{"compound": "Mg17Cd12", "space_group": "#217", "method": "DFT-r2SCAN", "magnetic moment [Bohr magnetons per atom]": 0.00}
{"compound": "Ga4Zr3O12", "space_group": "#12", "method": "DFT-HSE06", "magnetic moment [Bohr magnetons per atom]": 0.00}
{"compound": "CaNiN", "space_group": "#131", "method": "OFR2", "magnetic moment [Bohr magnetons per atom]": 0.00}
{"compound": "DyTiO3Cl", "space_group": "#12", "method": "r2SCAN+rVV10", "remark": "4f moments left out", "magnetic moment [Bohr magnetons per atom]": 0.00}
{"compound": "MgZn4Se5", "space_group": "#31", "method": "DFT-r2SCAN", "magnetic moment [Bohr magnetons per atom]": 0.00}
{"compound": "Ag8CdIn7Te8S7At", "space_group": "#1", "method": "HSEsol", "magnetic moment [Bohr magnetons per atom]": 0.00}
{"compound": "LiZn2BO4", "space_group": "I-4", "method": "DFT-r2SCAN", "magnetic moment [Bohr magnetons per atom]": 0.00}
{"compound": "TbThPd", "space_group": "#132", "method": "DFT-r2SCAN", "remark": "4f moments left out; the magnetic order is undecided", "magnetic moment [Bohr magnetons per atom]": 0.08}